DFT results

Q: What does r²SCAN give for Y6AsP3Se2 in C2/m?
A: The elastic modulus c11 is 197 GPa, the elastic modulus c12 is 29.9 GPa, the elastic modulus c13 is 35.4 GPa, the elastic modulus c22 is 164 GPa, the elastic modulus c23 is 68.5 GPa and the elastic modulus c33 is 155 GPa.

Q: What does r²SCAN give for Al₁₃Ca₇ in No. 164?
A: The perceptual lightness L* is 80, the CIE 1976 a* coordinate is -2, the b* value is -2 and the C*_ab is 3.